First-principles data

| crystal | method | αV/3 at 300 K [×10⁻⁶ K⁻¹] | average linear thermal expansion coefficient between 300 and 1000 K [×10⁻⁶ K⁻¹] | fully quasi-harmonic thermal expansion coefficient at 300 K [×10⁻⁶ K⁻¹] | thermodynamic Gruneisen parameter (300 K) | thermal pressure slope αV·KT at 300 K [MPa/K] | zero-point lattice expansion ΔV/V [% of volume] | experiment |
|---|---|---|---|---|---|---|---|---|
| hexagonal La2O3 | DFT-r2SCAN | 13.2 | 14.1 | 14.4 | 2.07 | 4.5 | 0.62 | linear thermal expansion coefficient = 11.9 10⁻⁶/K (298 to 1053 K) |